First-principles data

Calculations on B6O3N4 (P-62m) with r2SCAN meta-GGA yield a cell volume per atom of 10.8 Å3/atom.

Calculations on triclinic Sn3XeO40H88Cl24 (P-1, #2) with r2SCAN+rVV10 (remark: the magnetic order is undecided) yield a maximum on-site magnetic moment of 0.35 Bohr magnetons and a μ_0M_s of 0.01 T.

With r2SCAN+rVV10, without spin-orbit coupling, averaged at 300 K, over all directions, we obtain for KBaBi(BO3)2 (C2/m) an average effective mass of holes of 1.39 m_0.

Calculations on tetragonal Ca3Fe2Te2O12 (I4_1/acd, #142) with HSE06 hybrid DFT yield a calculated lowest direct bandgap of 3.94 eV.

With HSEsol, we obtain for monoclinic Cd7Zn24AlPTe31 (Cm, #8) a formation energy per atom of -0.56 eV/atom.

With r2SCAN meta-GGA, we obtain for Sc5Pt9ZnSn4 (I-4) a net magnetic moment μ of 0.00 μB/atom.

Calculations on orthorhombic Pd3Te2 (Cmcm, #63) with r2SCAN meta-GGA yield a formation energy per atom of -0.34 eV/atom.

With r2SCAN meta-GGA, we obtain for ilmenite NiTiO3 (R-3) a shear modulus G of 92 GPa and a Young's modulus of 239 GPa.

With HSE06 hybrid DFT, we obtain for orthorhombic Cd3SeS2 (Immm, #71) a calculated band gap of 0.70 eV.

Calculations on rhombohedral Mg8HfSi7F48 (01-12) (R-3, #148) with r2SCAN meta-GGA yield a surface energy per unit area of 0.48 J m⁻².

Calculations on KNaBi2Ti2O8 (P21) with r2SCAN+rVV10 yield a cell volume per atom of 13.7 Å3/atom.

With r2SCAN meta-GGA, we obtain for Mn2Cu (C2/m) a bulk modulus of 84 GPa.